Calculated properties

Formula & Space group & System & experiment & Theory & Remark & Result \\
\hline
Ga3Al2N2P3 & I-4m2 & (100) surface, 7.2 Å film & - & HSE06 & doubtful: the cells may differ in a second way, such as a distortion that only some of them made, so their differences needn't come from the stated change & computed smallest direct gap 1.332 eV \\
TaAl & I41/amd & (001) surface, 10.7 Å film & bulk TaAl (phase not stated): band gap = 0 eV (metallic, no gap) & HSE03 & - & computed VBM–CBM gap 0.00 eV \\
SnPb2SSe2 & No. 139 & - & - & HSE06 & doubtful: the cells may differ in a second way, such as a distortion that only some of them made, so their differences needn't come from the stated change & computed VBM–CBM gap 0.51 eV \\
Zr2Si & I4/mcm & Cr substituting for Zr, 6.25% Cr & - & TM & - & mean density of states in a window of roughly ±0.4 eV centred on E_F 0.605 states/eV per atom; spin polarization near the Fermi level 6.43 %; net μ_spin per cell 1.162 μB; maximum spin magnetic moment on a single atom 2.576 μB \\
ZnCd3S3Se & No. 8 & (010) face, t_film = 4.1 Å & - & HISS & - & computed VBM–CBM gap 3.81 eV \\
MoW2Nb2Ta & No. 38 & - & - & r²SCAN & - & mean density of states in a window of roughly ±0.4 eV centred on E_F 0.690 states/eV per atom \\
Al3InN4 & No. 6 & neutral vacancy on the nitrogen sublattice (site 3 of 8), 32-site supercell & - & PBEsol & doubtful: the moment doesn't fit the electron count, so bands are partly filled on this k-mesh & net μ_spin per cell 0.710 μB; maximum spin magnetic moment on a single atom 0.051 μB \\
Cu5Pd6Ge & No. 65 & (010) face, t_film = 12.6 Å & - & HSE06 & - & mean density of states in a window of roughly ±0.2 eV centred on E_F 0.211 states/eV per atom \\